Al(N(CH3)2)2(acac) adsorbed on Al/Co-terminated CoAl(110), acac: acetylacetonate
functional: rev-vdW-DF2
Al–O bond length in the adsorbate: 1.80 Å
max. C-O bond length (adsorbate): 1.48 Å
max. Al-N bond length (adsorbate): 1.90 Å
max. C-N bond length (adsorbate): 1.49 Å

amorphous Al₂O₃ with 7.2 OH/nm², reaction O-H* + PH2(tBu) → O-PH2* + isobutane (PH2(tBu) = (tert-butyl)phosphine), 1.11 nm² surface unit cell, gas-phase pressure of 10 Pa
functional: transition-state theory on optB88-vdW//r²SCAN+rVV10
remark: r2SCAN+rVV10 missed its lab check on sticking probabilities; one patch of a glass that a learned potential made; other bonds change too; the slab has a lower form; with estimated vibrations
log10 of the net turnover frequency in s⁻¹ at 150 °C, neglecting competing reactions: -22.2
log10 of the net turnover frequency in s⁻¹ at 250 °C, neglecting competing reactions: -17.9
log10 of the net turnover frequency in s⁻¹ at 350 °C, neglecting competing reactions: -15.0
log10 of the net turnover frequency in s⁻¹ at 450 °C, neglecting competing reactions: -12.9

otherwise H-covered Si(110), band of the rock of SiH3 bonded to Si (2 modes per cell) at the reacting site before the step SiH3* → SiH* + H2(g) (at two bonded surface atoms (Si-SiH3 and Si-H)), 1.3 nm² cell
functional: GGA-PBEsol
intensity-weighted average harmonic wavenumber: 490 1/cm

two-atom system of uncharged Se and La in free space, lowest state identified, atoms colliding head-on, vs. initial relative kinetic energy
functional: scalar-relativistic PBE0
remark: not checked against measurements
r_min(E = 1000 eV): 0.682 Å
r_min(E = 3000 eV): 0.4807 Å

acid attack by H₃O⁺ on the H-rich nitride or polysilazane model cluster SiH₃-NHSiH₃ in water with hydrolysis of the Si–N bond, associative attack at 1 molar etchant, with 3 more water molecules included explicitly
functional: B3LYP-D4/C-PCM
remark: this method missed its lab check; rough, as its top isn't a saddle; ωB97M-V's Si-N barriers are far below those from measured etch rates
free energy difference at 25 °C between the two points that fix the ωB97M-V barrier (upper minus lower): 35.5 kJ mol⁻¹

Pb impurity at the Σ9 (221)[11̄0] symmetric tilt grain boundary in face-centered cubic Al, area per solute atom of 0.96 nm²
functional: r2SCAN meta-GGA
remark: only its sign was checked against measurements
Rice-Wang ΔW_sep per solute, most favorable free-surface site on either side of the fracture (< 0 embrittling): -1.57 eV
ΔW_sep per unit area with the solute on its preferred fracture surface, at the most stable site: -0.26 J/m2

W(110) clean surface, reaction Cl* + SiMe3* → SiMe3Cl (ligand's removal by a reducing agent's fragment; following SiMe3Cl → SiMe3* + Cl*; the grafted Si is bonded to three W of the surface), surface supercell of 1.13 nm²
functional: rev-vdW-DF2//r²SCAN+rVV10
remark: not checked against measurements
net reaction energy to the desorbed, separated products: 2.19 eV
reaction energy to the adsorbed products, before desorption: 1.63 eV
E_des (product): 0.56 eV

the gas-phase reaction ReCl4 → ReCl3 + Cl
functional: CCSD(T)//PBE0-D3(BJ)
remark: a ground state's spin is unsure
bond strength as the dissociation enthalpy at T = 298 K: 298.6 kJ mol⁻¹

a-In–Ga–Zn–O with cation ratio In:Ga:Zn = 1:3:6, O atom (neighbours Ga at 1.82 Å (which has 3 O), Zn at 1.89 Å (4 O), Zn at 1.91 Å (4 O); 2.72 Å from the defect) at an O vacancy (charge +1; the missing O was bonded to 1 Ga and 3 Zn; nearest metals Ga at 1.8 Å, Zn at 1.9 Å, Zn at 2.3 Å, Zn at 2.7 Å and Zn at 3.0 Å)
functional: LAK on r²SCAN geometries
remark: a learned potential made the glass; this form is never the stable one in HSE06
s-orbital spin population in the atom's PAW sphere: 0.005 electrons
p-electron spin moment of the atom within its PAW sphere: 0.069 electrons

Ta-substituted InGaZnO₄ (R3m, 25% of the In sublattice, 3.1×10²¹ cm⁻³), crystalline, separate Ga and Zn layers, periodic dopants (q = 0), undoped r2SCAN cell, w/o SOC
functional: HSE06 on r²SCAN geometries
remark: not checked against measurements
mean energy of the lowest majority-spin Ta d level in the conduction band (above the valence band edge): 3.50 eV
bottom of the lowest majority-spin Ta d level in the conduction band (above the valence band edge): 3.44 eV
top of the lowest majority-spin Ta d level in the conduction band (above the valence band edge): 3.64 eV
fractional occupation of the lowest-energy majority-spin Ta d level in the CB: 100 %
share on Ta of the lowest majority-spin Ta d level in the conduction band: 73 %

AuAl in P21/m, Au-Al divacancy, cell with β = 92°
functional: r2SCAN meta-GGA
remark: not checked against measurements; a lower path may exist
migration volume Vm across (100): -1.2 Å³
Vineyard jump attempt frequency through the (100) plane: 100 THz
absolute value of the unstable-mode frequency at the transition state across (100): 0.9 THz

a-InGaZnO₄:O_i, at a site where it rests at charge 0 as a peroxide ion, with O bonded to In at 2.22 Å, and O bonded to Ga at 1.92 Å, Ga at 2.08 Å, In at 2.39 Å, Fermi level at the conduction band minimum, against ½O2
functional: HISS
remark: a learned potential made the glass; not checked against measurements, and a related check on crystals missed; a single hole may be bound too weakly; one site in one model; includes a lasting rearrangement of the glass
defect formation energy E^f[X^q] for q = -1: -0.23 eV

gaseous MoH2F, name: fluorodihydridomolybdenum
functional: binary-encounter-Bethe (BEB) theory on Hartree-Fock orbitals with an ωB97M-V threshold
remark: not checked against measurements; Hartree-Fock's electronic state may differ from DFT's
total electron impact ionisation cross-section at 10 eV: 0.0702 Å²
total electron impact ionisation cross-section at 12 eV: 0.238 Å²
total electron impact ionisation cross-section at 15 eV: 1.04 Å²
total electron impact ionisation cross-section at 20 eV: 2.48 Å²
total electron impact ionisation cross-section at 30 eV: 4.50 Å²
total electron impact ionisation cross-section at 50 eV: 6.04 Å²

amorphous Si3N4 with 4.3 NH2 and 4.3 NH per nm², reaction RuO4 → RuO4* (in which the surface's Si-N bond parts) at a full inhibitor layer of pivalic acid (bound by tBuCOOH + NH2* → C5H9O2* + NH3; 3.4 per nm²), 1.16 nm² cell, gas at 10 Pa
functional: transition-state theory on rev-vdW-DF2//r²SCAN+rVV10
remark: not checked against measurements; a structure isn't fully relaxed; from a constrained structure, not a true saddle; its edge-sharing tetrahedra may be unusually reactive; its electronic state is in doubt; one patch of a glass that a learned potential made; other bonds change too; the slab has a lower form; with estimated vibrations
log10 of the surface reaction rate constant relative to the adsorbed state, k in s⁻¹, T = 250 °C: -28.9

the gas-phase reaction MnCp(CO)2(SMe2) → MnCp(CO)2 + Me2S
functional: ωB97M(2)//PBE0-D3(BJ)
remark: this method missed its lab check; far from the other functionals; a ground state's spin is unsure
bond strength as the dissociation enthalpy at T = 298 K: 240.5 kJ mol⁻¹

clean Ru(0001) surface, reaction HfCp(NMe2)3 → Hf(C5H5)(NMe2)2* + NMe2* (HfCp(NMe2)3 = (cyclopentadienyl)tris(dimethylamido)hafnium) at a full inhibitor layer of butanal (bound by butanal → C4H7O* + ½ H2; 3.8 per nm²), less one molecule per cell,, 1.57 nm² surface unit cell, gas-phase pressure of 10 Pa
functional: transition-state theory on optB88-vdW//r²SCAN+rVV10
remark: not checked against measurements; from a constrained structure, not a true saddle; the inhibitors move aside, over an unknown barrier; the top may be a constrained point on the way into the layer; with estimated vibrations
log10 of the surface reaction rate constant relative to the adsorbed state, k in s⁻¹, T = 250 °C: -1.1

the aqueous cleavage of the Ga-P bond of Ga(OH)2(H2O)-PH2 (a cluster model of GaP) by water, 2 further explicit waters, in pure water, hydrolysis
functional: r²SCAN-D4/SMD//B3LYP-D4
remark: this method missed its lab check; in ωB97M-V/SMD it lies below a neighboring minimum, so is no barrier from that side; includes the metal's uptake of water; the metal may hold too few waters
Gibbs free energy change ΔG on going from the separated reactants to the second TS (Ga–P scission) at 25 °C: 2.6 kJ mol⁻¹

a-In–Ga–Zn–O with cation ratio In:Ga:Zn = 2:3:1, Ga atom (neighbours O at 1.81, 1.81 and 1.83 Å; nearest metal Ga at 3.12 Å; 1.88 Å from the defect) at an O vacancy holding one H (charge 0; as H on metal; the missing O was bonded to 1 In and 2 Ga; nearest metals Ga at 1.8 Å, Ga at 1.9 Å, In at 2.2 Å, Ga at 3.5 Å and Ga at 3.8 Å)
functional: HSE06 on r²SCAN geometries
remark: not checked against measurements; a learned potential made the glass; this method's Ga and In couplings were 30 to 70% too small in two measured radicals; the isotropic part lacks core polarization; this form is never the stable one in HSE06
isotropic component of the ⁶⁹Ga hyperfine coupling tensor: 354 MHz
principal value of A(⁶⁹Ga) with the smallest magnitude: 319 MHz
⁶⁹Ga HFC tensor principal value of intermediate magnitude: 321 MHz
⁶⁹Ga hyperfine coupling Azz (largest-magnitude principal value): 423 MHz

an isolated pair of neutral Sr and Hf atoms, lowest electronic state found, head-on collision, by centre-of-mass energy
functional: scalar-relativistic Hartree-Fock
remark: not checked against measurements
r_min(E = 300 eV): 0.939 Å
r_min(E = 1000 eV): 0.690 Å
r_min(E = 3000 eV): 0.510 Å

a-In–Ga–Zn–O with cation ratio In:Ga:Zn = 1:1:4, O atom (neighbours Ga at 1.87 Å (which has 3 O), Zn at 1.98 Å (4 O), In at 2.28 Å (5 O), In at 2.57 Å (6 O); 2.77 Å from the defect) at an O vacancy holding two H (charge 0; as two H on metals; the missing O was bonded to 2 Ga and 1 Zn; nearest metals Zn at 1.9 Å, Ga at 1.9 Å, Ga at 2.1 Å, Ga at 3.0 Å and Ga at 3.1 Å)
functional: HSE06 on r²SCAN geometries
remark: such values missed their lab check; a learned potential made the glass; includes a lasting rearrangement of the glass
¹⁷O quadrupole coupling constant (C_Q): 2.28 MHz
quadrupole asymmetry parameter η: 0.77

Ti(N(CH3)2)2 adsorbed on Al-terminated γ-TiAl(110)
functional: rev-vdW-DF2
shortest titanium-titanium bond from adsorbate to surface: 2.60 Å
minimum adsorbate–surface Ti–Al distance: 2.77 Å
minimum adsorbate–surface N–Al distance: 2.02 Å
Ti–N bond length in the adsorbate: 2.08 Å
C–N bond length in the adsorbate: 1.47 Å
max. Ti-C bond length (adsorbate): 2.61 Å

gaseous Cu(acac)(SMe2), name: (acetylacetonato)(dimethyl sulfide)copper
functional: ωB97M-V//ωB97X-D3(BJ)
remark: not checked against measurements; the double hybrid and the other functionals disagree
vertical ionization potential: 7.27 eV
IE_ad: 6.71 eV

two-atom system of uncharged B and I in free space, lowest electronic state obtained, classical binary collision, repulsive part of the potential only, energy in the centre-of-mass frame
functional: scalar-relativistic ωB97M-V
remark: not checked against measurements
transport cross section at 100 eV: 2.96 Å²
transport cross section at 300 eV: 1.60 Å²
transport cross section at 1000 eV: 0.725 Å²
transport cross section at 3000 eV: 0.303 Å²

organosilicate glass (SiCOH) with two methyl groups to three Si (modelled as Si27C18O45H54), reaction Si-O + HBr → Si-Br + H-O of one molecule with one Si-O bond, at one 1.62 Å bond picked as typical, with the attacked Si bonded to 4 O, and the leaving O to 2 Si at an angle of 139° to the bond
functional: r²SCAN+rVV10
remark: this method missed its lab check on reaction energies; the glass is a bond-switching model
change in Gibbs free energy on reaction at 1 bar per gaseous species and 25 °C: 0.98 eV
change in Gibbs free energy on reaction at 1 bar per gaseous species and 400 °C: 1.52 eV
change in Gibbs free energy on reaction at 1 bar per gaseous species and 900 °C: 2.21 eV

gas-phase dissociation NMe2Pr → CH2NMe2 + C2H5, parent molecule: N,N-dimethylpropylamine
functional: PBE0-D3(BJ)//ωB97X-D3(BJ)
remark: not checked against measurements
0 K bond dissociation energy: 3.20 eV

vanadium on W's site in free-standing monolayer 2H-WS2
functional: HSE06 hybrid DFT
remark: a hybrid suits the metal reservoir poorly; not checked against measurements
ΔHf of the neutral defect from bcc V and bcc W: 0.04 eV

the reaction C2H2* → 2 CH* on Rh(111)
functional: r²SCAN+rVV10//rev-vdW-DF2
remark: not checked against measurements; the slab's lower magnetic state isn't used
reaction energy with each species adsorbed separately: -0.57 eV

AlN(0001), with NH2 on three in four of the top Al atoms and NH3 on the rest, carrying the product of N-H* + Ru(EtCp)2 → N-Ru(EtCp)* + EtCpH, reaction Ru(EtCp)* + H2 → RuH* + EtCpH, 1.00 nm² cell
functional: r²SCAN+rVV10
remark: a structure isn't fully relaxed; the polar slab has an unscreened field; the precursor's own reaction is doubtful; the reference surface relaxed to a lower form
length of the Ru-H bond created by the reaction, measured in the product: 1.64 Å

zinc- and hafnium-codoped wurtzite AlN, with 8.33% and 8.33% of cation sites occupied, respectively, (0001) film, +3% epitaxial strain, one Al₄₀Zn₄Hf₄N₄₈ SQS supercell
functional: HSE06 on r²SCAN+rVV10 geometries
remark: this method missed its lab check
calculated band-gap energy (counting any defect levels): 3.7 eV

unsupported 10-cation-layer ZrO₂ (100) slab cleaved from the tetragonal P42/nmc phase, clean slab, indexed to a 3.6 × 3.6 × 5.2 Å bulk cell
functional: r²SCAN on r²SCAN+rVV10 geometries
remark: not checked against measurements
energy of the uncleaved crystal above the bulk monoclinic phase (space group P21/c): 79.8 meV per cation

gaseous GaMe2(Me-amd), name: (N,N'-dimethylacetamidinato)dimethylgallium
functional: ωB97M-V//ωB97X-D3(BJ)
N 2p character of the orbital vacated on vertical ionization: 87 %
H 1s character of the orbital vacated on vertical ionization: 10 %
rms radius of the orbital vacated by ionization without geometry relaxation: 1.8 Å

a-Si₂N₂O, reaction Si-O + H2O → Si-OH + H-O of one molecule with one Si-O bond, one bond chosen for a low TS, 1.63 Å long, coordination 3 O + 1 N at the attacked Si and 2 Si at the leaving O, angle at that O 122°
functional: r²SCAN+rVV10
remark: a learned potential made the glass; the attacked bond doesn't fully break
zero-point correction to ETS, with the free gas and the empty glass as reference: 0.00 eV
ZPVE contribution to the reaction energy ΔEr (w.r.t. the gas-phase reactant and guest-free glass): 0.13 eV